First-principles data

Calculations on AgAu (P4/mmm) (3 + 3 superlattice) with PBEsol yield a resistivity times mean free path, ρλ (along c) of 9.467 10⁻¹⁶ Ω m².
Calculations on RuPd (R-3m) (2 + 2 superlattice) with PBE yield a resistivity times mean free path, ρλ (along c) of 12.73 10⁻¹⁶ Ω m².
With LDA, we obtain for L10 AgPd (P4/mmm, tetragonal) (superlattice period 1 + 1) a resistivity times mean free path, ρλ (along c) of 12.38 10⁻¹⁶ Ω m².
With LAK, we obtain for gamma-titanium monoaluminide (P4/mmm, tetragonal) (superlattice period 1 + 1) a resistivity times mean free path, ρλ (along c) of 10.83 10⁻¹⁶ Ω m².
With PBE, we obtain for PdRh (P4/mmm, tetragonal) (superlattice period 1 + 1) a resistivity times mean free path, ρλ (along c) of 3.930 10⁻¹⁶ Ω m².
With PBE, we obtain for HfZr (P-6m2, hexagonal) (superlattice period 3 + 3) a resistivity times mean free path, ρλ (along c) of 17.98 10⁻¹⁶ Ω m².